Calculated properties

r2SCAN and r2SCAN+rVV10 predicts that hexagonal MoSe$_2$ (space group #187) has a refractive index n$_⊥$ for polarisation normal to c of 3.931 and a refractive index for light polarized along the c axis of 2.409. In the lab, MoSe2 (2H, P63/mmc) shows a refractive index of 4.22 (single crystal, in the basal plane, 77 K, long-wavelength limit, n-type) and a refractive index of 4.93 (at 590 nm, Kramers-Kronig reflectivity).
r2SCAN gives triclinic BaAu$_2$GeSeS$_3$ (space group #1) a refractive index for light polarized at θ = 55° from z and φ = −90° from x of 2.425, a refractive index for light polarized at θ = 35° from z and φ = 98° from x of 2.518 and a refractive index for light polarized at θ = 86° from z and φ = 3° from x of 2.706.